Formula	Space group	Theory	Remark	Result
orthorhombic K4P2Se6·4H2O	Cmce	r2SCAN	-	energy spacing of the two uppermost valence bands 0.00 eV
monoclinic Y6Ge3AsS2	C2/m	r2SCAN	-	average Bader volume per Y atom 15.9 Å^3; average Bader volume per Ge atom 33.8 Å^3; average Bader volume per As atom 33.1 Å^3; average Bader volume per S atom 29.2 Å^3
monoclinic LaTiF7	P2_1/c	r2SCAN	-	F 2p PDOS per atom integrated over occupied states 5.5; centre of gravity of the occupied F 2p states with respect to the top of the valence band -1.41 eV
C12H15N7O2	P21/m	r2SCAN+rVV10	-	ΔEf -0.2 eV atom⁻¹
monoclinic Cs2Er2PuS6	C2/m	r2SCAN+rVV10	-	CBM effective mass 40.00 m_e
monoclinic CePmCl5	P2_1/m	HSE06	4f moments left out	largest sphere-integrated Ce moment magnitude 1.14 μB; largest sphere-integrated Pm moment magnitude 0.16 μB
triclinic Sr18Ni13O42	P1	r2SCAN+U shifted to the HSE06 gap	-	refractive index at 589 nm in a direction 52° from the b axis 2.36; real part of the refractive index at 589 nm with the electric field 22° off the a axis 2.36; refractive index along c* at a wavelength of 589 nm 2.61
orthorhombic Zr2AlGe3	Amm2	r2SCAN	-	EFG tensor eigenvalue Vzz for Al -1.99 ×10²¹ V/m²; asymmetry parameter of the electric field gradient at Al 0.01; unsigned quadrupole coupling constant (QCC) of Al 7.06 MHz; highest pure quadrupole resonance frequency of aluminum 2.12 MHz
tetragonal BaMgAlSi2	I-4m2	r2SCAN	-	shear modulus μ 35.9 GPa; E-modulus 88.1 GPa; Poisson's ratio (μ) 0.23; density ρ 3.60 g/cm3; bulk modulus 51.8 GPa; AU 0.83
Zr6Tl2H	Fm-3m	r2SCAN	-	average Bader volume per Zr atom 19.0 Å^3; average Bader volume per Tl atom 30.2 Å^3; average Bader volume per H atom 6.1 Å^3
triclinic Ca6Mg5Al2Si11O36	P1	r2SCAN	-	second-order elastic constant C24 -16.9 GPa; second-order elastic constant C25 -8.1 GPa; second-order elastic constant C26 7.2 GPa; second-order elastic constant C34 -14.0 GPa; second-order elastic constant C35 -15.3 GPa; second-order elastic constant C36 -1.5 GPa
Ba6InSn2	Immm	r2SCAN	-	saturation magnetization 0.063 T; Fermi-level spin polarization -11 %
V8Ru	I4/mmm	r2SCAN	-	ΔEf -0.2 eV atom⁻¹
tetragonal Nb6PdPt	I4/mmm	r2SCAN	-	density of states at the Fermi energy including spin-orbit interaction 0.98 per eV per atom
orthorhombic dititanium monoxide (Ti2O)	Cmcm	r2SCAN	-	average Bader volume per Ti atom 12.8 Å^3; average Bader volume per O atom 10.3 Å^3
orthorhombic La6InGe2	Immm	r2SCAN	-	electronic density of states at the Fermi level N(EF) 0.77 per eV per atom
tetragonal VMnGa2	P4/mmm	r2SCAN	-	mean Bader effective charge QB of V 0.63 e; mean Bader effective charge QB of Mn 0.31 e; mean Bader effective charge QB of Ga -0.47 e
tetragonal V5W4Mo	P4/mmm	r2SCAN	-	V 3d PDOS per atom integrated over occupied states 3.9; band center ε_3d − EF of occupied V states -1.60 eV; W 5d PDOS per atom integrated over occupied states 5.0; band center ε_5d − EF of occupied W states -2.18 eV; Mo 4d PDOS per atom integrated over occupied states 5.4; band center ε_4d − EF of occupied Mo states -2.09 eV
rhombohedral Zr3TiN4	R-3m	r2SCAN	-	real part of the dielectric function at 633 nm -13; ε2 at 633 nm 2.1
tetragonal LaMnAgSi2	I-4m2	r2SCAN	-	Ag 4d PDOS per atom integrated over occupied states 9.7; band center ε_4d − EF of occupied Ag states -5.80 eV; Si 3p PDOS per atom integrated over occupied states 3.2; band center ε_3p − EF of occupied Si states -3.17 eV
orthorhombic TlPaWO6	Imma	r2SCAN	-	E_hull 79 meV per atom; cohesion energy 6.36 eV atom⁻¹; density ρ 7.45 g/cm3; formation energy with SOC -2.624 eV atom⁻¹
orthorhombic ferric antimonate (FeSbO4)	Cmmm	GW (G₀W₀@r2SCAN)	-	calculated direct gap Eg^dir 3.03 eV; calculated band gap with SOC 3.02 eV; quasi-particle pole strength at the valence band top 0.71; quasiparticle renormalization factor Z at the CBM 0.70
NaAlP2S6	Fdd2	r2SCAN	-	m*h,∥c 2.3 m_e; hole effective mass along the b axis 4.6 m_e; effective mass of holes in the a direction 6.1 m_e
monoclinic Ca2Ir2Sn3	C2/m	r2SCAN	-	bare intraband plasma frequency ħω_p 3.90 eV; minimum unscreened ħω_p over polarizations 3.37 eV; first (lowest) plasmon energy 14.15 eV; solar absorptivity of the opaque material 50 %; luminous transmittance of a 10 nm thick film 31 %; width of the hyperbolic region 0.00 eV
Mg3TiRh4	R-3m	r2SCAN	-	mean Bader effective charge QB of Mg 1.58 e; mean Bader effective charge QB of Ti 1.52 e; mean Bader effective charge QB of Rh -1.57 e
rhombohedral InSbO3	R3m	r2SCAN	-	Sb–O nearest-neighbor distance 2.00 angstrom; In–O nearest-neighbor distance 2.09 angstrom
triclinic Ag2RhV2S6	P-1	r2SCAN	-	average Bader volume per Ag atom 26.1 Å^3; average Bader volume per Rh atom 13.8 Å^3; average Bader volume per V atom 9.1 Å^3; average Bader volume per S atom 22.5 Å^3
monoclinic C13SbN2H11Br2	Cm	r2SCAN+rVV10	-	mean Bader effective charge QB of N -1.36 e; mean Bader effective charge QB of H 0.09 e; mean Bader effective charge QB of C 0.12 e; mean Bader effective charge QB of Sb 1.45 e; mean Bader effective charge QB of Br -0.65 e
trigonal BaYZn2Ge2	P-3m1	r2SCAN	-	plasma frequency 3.14 eV; RMS Fermi velocity 3.78 ×10⁵ m/s; resistivity–mean free path product (ρλ) 20.7 ×10⁻¹⁶ Ω m²; smallest intraband plasma frequency 1.78 eV; ωp,max 3.63 eV; resistivity × MFP along the best axis 16.2 ×10⁻¹⁶ Ω m²
tetragonal BaSrAg2Te2F2	P4mm	r2SCAN	-	me* (DOS) 0.28 m_e; CB effective density of states at 300 K 3.8e+18 cm⁻³; energy separation between the two lowest conduction bands 0.58 eV; hole effective mass mh* 0.70 m_e; hole DOS effective mass 2.8 m_e; effective density of states in the valence band at 300 K 1.2e+20 cm⁻³
YNiAl4	Pmma	r2SCAN	-	reflectivity at 450 nm 58 %; reflectivity at 550 nm 61 %; reflectivity at 633 nm 62 %; reflectivity at 650 nm 62 %
Na2CaFeO4	I-4	r2SCAN+U	-	magnetization M 0.0 μ_B/atom